{"formula": "GeBi₂Te₄", "sg": "No. 166", "case": "Re atom occupying a Bi lattice site (Re_Bi), 1 of 8 replaced", "xc": "mBEEF", "calculated gap between filled and empty levels [eV]": 0.000}
{"formula": "bridgmanite (MgSiO3)", "sg": "Pnma", "xc": "r²SCAN", "calculated widest gap near the Fermi level [eV]": 6.878, "calculated gap between filled and empty levels [eV]": 6.878, "experiment": "MgSiO3 (enstatite, Pbca): band gap 8.8 eV (300 K, normal-incidence specular reflectance)"}
{"formula": "Pd₂AgSb(110) surface", "sg": "No. 225", "case": "11.4 Å slab", "xc": "HSE", "density of states within about 0.2 eV of the Fermi level [states/eV per atom]": 0.379}
{"formula": "Mg₈Pd₂Sn₃", "sg": "No. 65", "case": "neutral vacancy on the Mg sublattice (V_Mg) (7-fold site), simulation box of 26 atoms", "xc": "r²SCAN", "remark": "doubtful: the result may have an error that comes from the set-up or the analysis", "mean outward shift of the defect site's first shell of neighbours [Å]": 0.060}
{"formula": "GaS2", "sg": "P-1", "case": "sheet, 2 layers", "xc": "vdW-DF-cx", "calculated band gap [eV]": 1.04}
{"formula": "VMo₂O₈", "sg": "No. 164", "xc": "rev-vdW-DF2", "volume [Å³/atom]": 14.9}
{"formula": "LaSc2O4", "sg": "I41/amd", "xc": "HISS", "density of states within about 0.4 eV of the Fermi level [states/eV per atom]": 0.327}
{"formula": "Ga₆Al₂NP₇", "sg": "No. 160", "xc": "HSE", "calculated widest gap near the Fermi level [eV]": 0.485, "calculated gap between filled and empty levels [eV]": 0.485}
{"formula": "Sc₃GeS₂(11-20) surface", "sg": "No. 164", "case": "3.7 Å slab", "xc": "r²SCAN", "mean distance to the nearest neighbour [Å]": 2.493, "distance between the film's outermost nuclei [Å]": 2.641, "shortest distance between two atoms [Å]": 2.434}
{"formula": "CoSn₂", "sg": "No. 140", "case": "Ta atom occupying a Sn lattice site (Ta_Sn), 1 of 16 replaced", "xc": "TM", "density of states within about 0.4 eV of the Fermi level [states/eV per atom]": 0.544}
{"formula": "ordered Mg₀.₅Zn₀.₅Zr₂(110) surface", "sg": "No. 123", "case": "8.9 Å slab", "xc": "HSE", "remark": "doubtful: it includes the strain energy of another functional's geometry", "surface energy [J/m2]": 1.59}
{"formula": "Ag₂HgSnS₂Te₂", "sg": "No. 5", "case": "In atom occupying a Hg lattice site (In_Hg), 1 of 4 replaced", "xc": "r²SCAN", "substitution energy [eV]": -0.42}